We ran DFT (PBE) on MoSeS in P-6m2 and found that its calculated smallest direct gap is 1.451 eV.